First-principles data

We ran G0W0@ωB97X-D3(BJ)//ωB97X-D3(BJ) on gaseous SiCl3(OAc) (name: (acetato)trichlorosilane) (remark: not checked against measurements) and found that its ionisation energy of occupied level 17, counted from the highest, degenerate levels grouped is 20.8 eV, its ionisation energy of occupied level 18, counted from the highest, degenerate levels grouped is 24.9 eV, its ionisation energy of occupied level 19, counted from the highest, degenerate levels grouped is 25.7 eV, its ionisation energy of occupied level 20, counted from the highest, degenerate levels grouped is 26.7 eV, its ionisation energy of occupied level 21, counted from the highest, degenerate levels grouped is 31.9 eV and its ionisation energy of occupied level 22, counted from the highest, degenerate levels grouped is 34.3 eV.